Computed values

a-Al2O3 slab with 7.2 surface OH per nm², bis(cyclopentadienyl)dihydridomolybdenum adsorbed on a full inhibitor layer of acetic acid (bound by AcOH + OH* → C2H3O2* + H2O; 5.4 per nm²), less one molecule per cell,, 1.11 nm² supercell / r²SCAN+rVV10 (remark: one patch of a glass that a learned potential made; the reference layer relaxed to a lower form; the slab has a lower form) / shortest distance from the molecule's Mo to an inhibitor's H: 2.86 Å / height of the precursor's Mo above the undisturbed layer's top heavy atom: 0.3 Å / net Bader charge of the adsorbed molecule: 0.03 e
ZrO2 (Pca2₁) doped with Ti at 12.5% of the cation sublattice, (111) epitaxial film, +2% biaxial strain, alloy modeled by one Zr28Ti4O64 SQS / r²SCAN+rVV10 (remark: the polar phase is strongly distorted) / density: 5.719 g/cm³ / effective polar phonon frequency: 257 cm-1